Calculations on Pb_Nb in NbPt₂ (Immm) (substituted fraction x = 1/9) with optB88-vdW (remark: doubtful: it includes the strain energy of another functional's geometry) yield a substitution energy E_sub of 3.73 eV.

With DFT (r2SCAN), we obtain for Rb₂K₂Mg₄BiSb₃ (I4mm) a Debye characteristic temperature from elastic data of 199.7 K.

Calculations on Ca_K in KLaTa₂O₆ (Fm-3m) (substituted fraction x = 1/4) with hybrid DFT (HSE06) yield an average DOS within approximately ±0.4 eV of the Fermi level of 0.243 states/eV per atom.

With hybrid DFT (HSE06), we obtain for a thin (110)-oriented layer of Ta₄Nb₄Mo (slab thickness of about 14 Å, indexed in the ordered cell, Nb atoms nearest the surface replaced with V) a computed energy band gap of 0.00 eV.